First-principles data

Compound; Space group; Case; Method; Result; measured
Pd4Ga3Si; R3, no. 146; -; PBE; "unit-cell parameter a 7.041 angstrom; cell length c 8.408 angstrom; density 9.149 g/cm^3; mean nearest-neighbour distance 2.515 angstrom"; -
SnSiGe2; P3m1; -1.6% biaxial strain in the (0001) plane; PBE; "unit-cell parameter a 4.114 angstrom; cell length c 20.63 angstrom; density 4.812 g/cm^3; mean nearest-neighbour distance 2.490 angstrom; smallest first-neighbour distance of tin 2.589 angstrom; maximum first-shell bond length around tin 2.680 angstrom"; -
Si6C5Ge; P31m, no. 157; -; r2SCAN; "unit-cell parameter a 5.556 angstrom; cell length c 5.276 angstrom; density 3.546 g/cm^3; mean nearest-neighbour distance 1.938 angstrom"; -
InGaAl2O6; Cm, no. 8; uniaxially strained by -1% along [100]; PBEsol; "unit-cell parameter a 12.22 angstrom; b-axis length 3.082 angstrom; cell length c 5.877 angstrom; density 5.151 g/cm^3; mean nearest-neighbour distance 1.851 angstrom; smallest first-neighbour distance of indium 2.101 angstrom"; -
Nd2Co17B3; R-3m, no. 166; -; PBE; "unit-cell parameter a 8.703 angstrom; cell length c 12.25 angstrom"; -
BiSb3Se3Te3; R3m, no. 160; -; PBE+D3(BJ); "unit-cell parameter a 4.179 angstrom; cell length c 58.10 angstrom; density 6.769 g/cm^3; mean nearest-neighbour distance 2.947 angstrom; smallest first-neighbour distance of selenium 2.822 angstrom; maximum first-shell bond length around selenium 3.074 angstrom"; -
CsRbPb2Cl6; P4/mmm, no. 123; -; PBEsol; "unit-cell parameter a 5.610 angstrom; cell length c 11.23 angstrom; density 3.973 g/cm^3; mean nearest-neighbour distance 3.033 angstrom"; -
NiAs-type manganese selenide; P63/mmc, no. 194; uniaxially strained by +0.5% along [1-100]; PBE; "unit-cell parameter a 3.801 angstrom; cell length c 6.166 angstrom; density 5.784 g/cm^3; mean nearest-neighbour distance 2.676 angstrom; smallest first-neighbour distance of selenium 2.676 angstrom; maximum first-shell bond length around selenium 2.684 angstrom"; "unstrained MnSe (NiAs type, P63/mmc): a = 3.87, c = 6.3 Å (powder, 4.2 K, neutron diffraction); unstrained MnSe (α, NaCl type, Fm-3m): density = 5.456 g/cm³ (X-ray lattice constant)"